Computed values

When the reaction 2 Ni(iPr-dad)2(g) + 3 Al(CH3)3(g) → Ni2Al3(s) + 11 CH3CCH(g) + 8 HCN(g) + 39/2 H2(g) (iPr-dad: 1,4-diisopropyl-1,4-diazabutadiene) is calculated with ωB97M-V with measured sublimation enthalpies and rev-vdW-DF2's formation energy of the solid (remark: this method missed its lab check), the reaction enthalpy at 298 K is 32.14 eV.
When a free-standing (001) film of 6 cation layers cut from monoclinic (P21/c) HfO2 (2×1 cell, bare, doped with 1 N for O and 1 F for O per 53 Å² cell, dopants in the second cation layer) is calculated with one-shot HSE06 on r2SCAN+rVV10 orbitals and geometries (remark: not checked against measurements), the solution energy (taking up HF and NH3 and giving off H2O) is 1.834 eV per N.
When the reaction Ti(N(CH3)2)2Cl2* → Ti(N(CH3)2)2Cl* + Cl* on Si/Ti-terminated Ti5Si3(0001) is calculated with RPBE//rev-vdW-DF2 (remark: the program warned about an electronic state; the barrier may be far too high, as the path may not begin at the reactant's lowest pose; it probably has a faster way to split), the activation barrier from the adsorbed reactant is 0.59 eV and the energy of the transition state relative to the gas-phase reactant is -0.59 eV.
We ran r2SCAN+rVV10 on the reaction O-H* + O-SnMe(NMe2)2* → (O)2SnMe(NMe2)* + HNMe2 (later ligand exchange; following O-H* + SnMe(NMe2)3 → O-SnMe(NMe2)2* + HNMe2; the grafted Sn is bonded to one O and one OH of the surface) on hydroxylated (110) face of rutile SnO2 with 4.7 terminal OH and 4.7 bridging OH per nm² (1.29 nm² slab cell) (remark: this method missed its lab check on barriers; sensitive to the slab's thickness) and found that its activation barrier is 0.35 eV.